{"formula": "Cu3Au-type SnPd3", "xc": "r2SCAN", "elastic tensor component C11 [GPa]": 230, "elastic tensor component C12 [GPa]": 136, "elastic tensor component C44 [GPa]": 73.8}
{"formula": "K4Np3VS8", "sg": "R-3m", "xc": "r²SCAN+rVV10", "plasma frequency ωp [eV]": 1.04, "rms electron group velocity at EF [×10⁵ m/s]": 2.33, "interconnect figure of merit ρλ [×10⁻¹⁶ Ω m²]": 107, "min. plasma freq. [eV]": 0.05, "largest principal plasma frequency [eV]": 1.28, "ρ0λ along the best axis [×10⁻¹⁶ Ω m²]": 71.2}
{"formula": "rhombohedral SrGa3B4O12", "sg": "R32, rhombohedral", "xc": "r2SCAN", "closest B–O contact distance [angstrom]": 1.36, "closest Ga–O contact distance [angstrom]": 1.91, "closest Sr–O contact distance [angstrom]": 2.47}
{"formula": "NbV3(PO4)6", "sg": "P1", "xc": "r²SCAN+U shifted to the HSE06 gap", "calculated absorption onset energy minus bandgap [eV]": 0.00, "optical absorption edge at 10 μm⁻¹ (direct transitions only) [eV]": 2.13, "photovoltaic efficiency limit of a 0.5 μm film from direct optical transitions [%]": 16.4}
{"formula": "tetragonal AuIrNb2", "sg": "P4/mmm, tetragonal", "xc": "r2SCAN", "elastic tensor component C11 [GPa]": 392, "elastic tensor component C12 [GPa]": 117, "elastic tensor component C13 [GPa]": 164, "elastic tensor component C33 [GPa]": 330, "elastic tensor component C44 [GPa]": 125, "elastic tensor component C66 [GPa]": 43.0}
{"formula": "monoclinic Al3Cu2La2", "sg": "C2/m, monoclinic", "xc": "r2SCAN", "elastic tensor component C44 [GPa]": 54.9, "elastic tensor component C55 [GPa]": 32.1, "elastic tensor component C66 [GPa]": 47.4, "elastic tensor component C15 [GPa]": -8.6, "elastic tensor component C25 [GPa]": -4.4, "elastic tensor component C35 [GPa]": 11.9}
{"formula": "CeVSbO6", "sg": "P-31c", "xc": "r²SCAN+U", "avg. Bader charge (Ce) [e]": 2.48, "avg. Bader charge (V) [e]": 2.04, "avg. Bader charge (Sb) [e]": 3.05, "avg. Bader charge (O) [e]": -1.26}
{"formula": "monoclinic Pt5Ni5Co2", "sg": "C2/m, monoclinic", "xc": "r2SCAN", "logarithmic derivative of the magnetic moment with respect to volume": 0.60, "B [GPa]": 231}
{"formula": "La3Ge7", "sg": "Cmmm", "xc": "r2SCAN", "absorptive part of the interband relative permittivity at 0.5 eV": 102, "absorptive part of the interband relative permittivity at 0.75 eV": 63, "absorptive part of the interband relative permittivity at 1 eV": 53, "absorptive part of the interband relative permittivity at 1.25 eV": 36, "absorptive part of the interband relative permittivity at 1.5 eV": 24, "absorptive part of the interband relative permittivity at 2 eV": 17}
{"formula": "orthorhombic InZnSr2O5", "sg": "Cmc21, orthorhombic", "xc": "r2SCAN", "hole effective mass along c [m_0]": 2.3, "hole mass along the b-axis [m_0]": 2.4, "effective hole mass parallel to a [m_0]": 2.8}
{"formula": "monoclinic AlW3V2", "sg": "C2/m, monoclinic", "xc": "r2SCAN", "σ_abs/V for a small spherical nanoparticle in water at λ = 400–700 nm [μm²/μm³]": 10, "σ_abs/V for a small spherical nanoparticle in water at λ = 700–1350 nm [μm²/μm³]": 3.8}
{"formula": "cubic Ca4K3F12", "sg": "Im-3, cubic", "xc": "r2SCAN", "Ca 3d projected DOS at the Fermi level (states/eV per Ca atom)": 0.008, "F 2p projected DOS at the Fermi level (states/eV per F atom)": 1.37}